| Compound | Space group | System | Theory | Remark | Result |
|---|---|---|---|---|---|
| ThAsS (100) surface | P4/nmm | film thickness 9.9 Å | TM | doubtful: it includes the strain energy of another functional's geometry | γ_surf 1.27 J/m2 |
| Zr3Rh2NiGa3 (10-10) surface | P-62m | film thickness 12.3 Å | PBEsol | - | work function Φ 3.91 eV |
| La2Pd4As3Te | P-4m2 | substitutional Bi on the As site (4-fold site), doped with 16.7% bismuth | rev-vdW-DF2 | - | mean density of states in a window of roughly ±0.4 eV centred on EF 0.445 states/eV per atom |
| Na10LiCuAs4 | P2/m | - | PET-MAD-S 1.6 (machine-learned potential) | - | vt (polycrystal) 1.836 km s⁻¹; Debye temperature from elastic wave velocities 215.9 K |
| ordered MgSc2Sn0.5Si1.5 | Amm2 | - | PET-OMat-S (machine-learned potential) | - | cell volume per atom 19.9 Å³/atom |
| RhAl3 | P63/mmc | (0001) surface, 11.6 Å film | rev-vdW-DF2 | - | work function Φ 3.99 eV |
| La2RhSe (11-20) surface | R-3m | film thickness 4.1 Å | PBEsol | - | mean density of states in a window of roughly ±0.2 eV centred on EF 0.831 states/eV per atom |
| Ta2IrAl3 (10-10) surface | P63/mmc | film thickness 4.4 Å | r²SCAN+D3(BJ)-ATM+SOC | - | mean density of states in a window of roughly ±0.2 eV centred on EF 0.785 states/eV per atom |